Task: estimate the r2SCAN-D4/SMD//B3LYP-D4 result for aqueous-phase scission of the titanium–oxygen bond in Ti(OH)3-OTi(OH)3 (a molecular model for TiO2) by the HF2⁻ ion (plus 3 explicit H2O, etchant conc. 1 M, route beginning with attachment of the incoming group to the metal) (remark: this method missed its lab check; includes the metal's uptake of water; the metal may hold too few waters; forms with a further bridge, which can be much lower, were left out).
Answer: Gibbs energy of the third intermediate relative to the separated reactants (with the bond whole and a new group other than water on the metal, 25 °C) -29.1 kJ/mol, Gibbs energy of the fourth transition state relative to the separated reactants (Ti-O breaks, 25 °C) -16.2 kJ/mol and Gibbs energy of the product complex relative to the separated reactants (25 °C) -32.9 kJ/mol

Q: What does r2SCAN give for wurtzite GaN with Sc on 25% of the cation sites (stress-free, one quasi-random Ga36Sc12N48 cell, single domain) (remark: not checked against measurements)?
A: The elastic constant C11 is 300 GPa, the elastic constant C12 is 138 GPa, the elastic constant C13 is 117 GPa, the elastic constant C33 is 270 GPa and the elastic constant C44 is 82 GPa.

Task: estimate the HSE06 on r2SCAN+rVV10 geometries result for monoclinic (P21/c) HfO2 with Ta on 3.12% of cation sites and N on 1.56% of anion sites (fully relaxed Hf31TaO63N supercell, one special quasi-random structure) (remark: not checked against measurements).
Answer: calculated band gap (counting any defect levels) 5.13 eV

Task: estimate the HSE06 + transition-state theory with r2SCAN prefactors result for an O vacancy holding two H in amorphous In-Zn oxide (In:Zn = 1:5) (mean over sites) (remark: a learned potential made the glass; not checked against measurements; in r2SCAN it would probably ionise first at some sites).
Answer: log10 of the lowest-barrier hop's rate per second (charge 0, H moves among the metals, at 100 °C) 1.9, log10 of the lowest-barrier hop's rate per second (charge 0, H moves among the metals, at 250 °C) 5.2 and log10 of the lowest-barrier hop's rate per second (charge 0, H moves among the metals, at 400 °C) 7.1

Task: estimate the CCSD(T) with measured sublimation enthalpies and rev-vdW-DF2's formation energy of the solid result for the reaction NbBr5(g) + 7 SiH4(g) → NbSi2(s) + 5 SiH3Br(g) + 13/2 H2(g).
Answer: reaction enthalpy at 298 K -3.19 eV

Task: estimate the r2SCAN+rVV10 result for Al(100) + 25.1 H/nm² (adsorbed on the bare surface) (A = 1.27 nm² per surface cell) (remark: a rebuilt layer, which a real surface needn't reach).
Answer: mean Bader charge before the modification (lifted surface Al bonded to 5 H of the added atoms) 0.00 e, mean Bader charge after the modification (lifted surface Al bonded to 5 H of the added atoms) 2.32 e, mean length of the intact back bonds to Al before the modification (lifted surface Al bonded to 5 H of the added atoms) 2.820 Å and mean length of the intact back bonds to Al after the modification (lifted surface Al bonded to 5 H of the added atoms) 3.087 Å

Q: What does r2SCAN give for an In atom (bonded to 5 O; 3.17 Å from the defect) at interstitial H (charge -1; as a hydroxyl; nearest metals Ga at 2.5 Å, In at 2.6 Å, Ga at 2.8 Å, In at 3.2 Å and In at 3.3 Å) in amorphous indium gallium oxide with an atomic In:Ga ratio of 1:1 (remark: such values missed their lab check, which had only other elements; a learned potential made the glass; metals trap two of the electrons, and in HSE06 such forms are almost never as stable as charge +1)?
A: The quadrupole coupling C_Q of ¹¹⁵In is -188 MHz and the field-gradient asymmetry η is 0.83.

Task: estimate the LAK on r2SCAN geometries result for a Zn atom (bonded to 5 O; to 4 O without the defect; 2.85 Å from the defect) at interstitial H (charge -1; as a hydroxyl; nearest metals Ga at 2.4 Å, Ga at 2.5 Å, Zn at 2.5 Å, Ga at 2.6 Å and In at 2.7 Å) in a-InGaZnO4 cooled at a rate of 3 × 10¹² K/s (remark: such values missed their lab check; a learned potential made the glass; metals trap two of the electrons, and in HSE06 such forms are almost never as stable as charge +1; includes a lasting rearrangement of the glass).
Answer: quadrupole coupling C_Q of ⁶⁷Zn 22.2 MHz

Task: estimate the PBE0-D3(BJ) on r2SCAN+rVV10 geometries result for one triplet O2 molecule in organosilicate glass (SiCOH) with CH3/Si = 1 (Si22C22O33H66 model) (diffusion bottleneck in a single cell, its center 1.68 Å from the closest atom of the guest-free glass, closest contact d(O–H) = 2.18 Å) (remark: not checked against measurements; the glass is a bond-switching model; the search can miss sites where the gas takes an electron or reacts; what the saddle joins is unconfirmed; the barrier is only a lower bound for its path; a lower path may be missing; the top is approximate, as no saddle converged).
Answer: barrier to permeation (highest point of the easiest path through the glass, relative to the free gas) 0.46 eV and barrier to diffusion (highest point of the easiest path through the glass, relative to the lowest site) 0.58 eV

Task: estimate the ωB97X-V result for the reactant complex of the gas-phase protolysis Ni(tmeda)Cl2 + N2H4 → Ni(NH2NH)(tmeda)Cl + HCl (triplet; tmeda: tetramethylethylenediamine).
Answer: H-Cl distance (bond that the reaction forms) 2.42 Å and H-Cl Mayer bond order (bond that the reaction forms) 0.08

Q: What does r2SCAN-D4//ωB97X-D3(BJ) give for the formation of the CH3CFCH⁺/H⁻ ion pair in electron collisions with free CH3CF=CH2 molecules (parent molecule: 2-fluoropropene) (remark: not checked against measurements)?
A: The thermochemical threshold energy at 0 K is 13.10 eV.

Q: What does r2SCAN+rVV10//rev-vdW-DF2 give for cyclo[CH(O)CHCHCHCHCH]_ad + O_ad → cyclo[CCHCH(O)CHCHCH]_ad + OH_ad on the (111) surface of Ir (remark: the same calculation in rev-vdW-DF2 missed its lab check)?
A: The activation barrier from the separately adsorbed reactants is 1.83 eV.

Q: What does HSE06 on r2SCAN+rVV10 geometries give for antipolar orthorhombic (Pbca) HfO2 with Se on 6.25% of the anion sites (fully relaxed Hf32O60Se4 supercell) (remark: not checked against measurements)?
A: The highest filled level relative to the polar Pca21 phase's (aligned at the anions) is -0.27 eV and the lowest empty level relative to the polar Pca21 phase's (aligned at the anions) is -0.19 eV.

Q: What does r2SCAN+rVV10 give for HfO2:Ba (3.12 cat%) in the monoclinic P21/c phase with compensating V_O on 1.56% of sites (lattice-matched to the polar phase's (001) plane under +1% biaxial strain, own minimum-energy orientation, cation disorder from a single Hf31BaO63 SQS) (remark: not checked against measurements)?
A: The shortest edge of the pseudocubic cell is 5.069 Å, the middle edge of the pseudocubic cell is 5.218 Å and the longest edge of the pseudocubic cell is 5.305 Å.

Q: What does harmonic transition-state theory on rev-vdW-DF2 give for the reaction SiH2N(CH3)2* → N(CH3)2* + SiH2* on Si-terminated Mo5Si3(110) (remark: this method missed its lab check on barriers)?
A: The log10 of the forward rate constant in s⁻¹ (200 °C) is 3.4, the log10 of the forward rate constant in s⁻¹ (300 °C) is 5.0, the log10 of the forward rate constant in s⁻¹ (400 °C) is 6.1 and the log10 of the backward rate constant in s⁻¹ (300 °C, per site at unit coverages) is 3.8.

Task: estimate the r2SCAN + Boltzmann transport with a constant mean free path result for LuNi2Al3 in P6/mmm (r2SCAN structure) (remark: this method missed its lab check; the mean Hall coefficient's sign depends on the scattering that is assumed).
Answer: ordinary weak-field Hall coefficient at 295 K (negative if electron-like) (field along a) 0.901 ×10⁻¹⁰ m³/C, ordinary weak-field Hall coefficient at 295 K (negative if electron-like) (field along c) -10.2 ×10⁻¹⁰ m³/C and ordinary weak-field Hall coefficient at 295 K (negative if electron-like) (averaged over directions) -2.81 ×10⁻¹⁰ m³/C